Computed values

At the r2SCAN level, a Ga dangling bond with N_3 back-bonding and an added O, near the Si3N4/Al0.25Ga0.75N interface on the polar faces (0.6 Å into the Al0.25Ga0.75N from interface 1, the metal face, (0001), of Al0.25Ga0.75N against Si3N4) (remark: one site in one model; the site was built around H, so may be tight; a lower structure may be missing; the passivant also bonds to other atoms; not checked against measurements) shows a passivation reaction energy E_r (products minus reactants) using O2 molecules as the reference, with the Fermi level halfway between the Al0.25Ga0.75N band edges of -3.41 eV and a passivation reaction energy (negative if exothermic) from H2O, releasing H2 (Fermi level at mid-gap of Al0.25Ga0.75N) of -0.93 eV.

At the HSE06+D3(BJ) level, an S vacancy with added O near the interface of amorphous Al2O3 on monolayer MoS2 (1.5 Å into the monolayer MoS2 from interface 1) (remark: one site in one model; not checked against measurements) shows an energy of the passivation reaction with O2 molecules as the atom reservoir, Fermi level at the mid-gap of monolayer MoS2, exothermic < 0 of -4.16 eV and a passivation reaction energy (negative if exothermic) from H2O, releasing H2 (Fermi level at mid-gap of monolayer MoS2) of -1.55 eV.

At the HSE06 level, a Si dangling bond (backed by two Si and one Ge, a centre of the Pb family) with added O near the interface of SiO2 on pseudomorphic Si0.75Ge0.25(001) with the in-plane lattice constant of Si (0.9 Å into the Si0.75Ge0.25 from interface 1) (remark: one site in one model; the site was built around H, so may be tight; a lower structure may be missing; the passivant also bonds to other atoms; includes a wider rearrangement of the stack; its rebonding leaves an atom further out short of a bond; not checked against measurements) shows a passivation reaction energy E_r (products minus reactants) using O2 molecules as the reference, with the Fermi level halfway between the Si0.75Ge0.25 band edges of -4.70 eV and a passivation reaction energy (negative if exothermic) from H2O, releasing H2 (Fermi level at mid-gap of Si0.75Ge0.25) of -2.09 eV.

At the HSE06 level, a Ga dangling bond (backed by three N) with added O near the interface of SiO2 on the polar faces of GaN (0.7 Å into the GaN from interface 1, the Ga face, (0001), of GaN against SiO2) (remark: one site in one model; the site was built around H, so may be tight; a lower structure may be missing; the passivant also bonds to other atoms; not checked against measurements) shows a passivation reaction energy E_r (products minus reactants) using O2 molecules as the reference, with the Fermi level halfway between the GaN band edges of -0.46 eV and a passivation reaction energy (negative if exothermic) from H2O, releasing H2 (Fermi level at mid-gap of GaN) of 2.16 eV.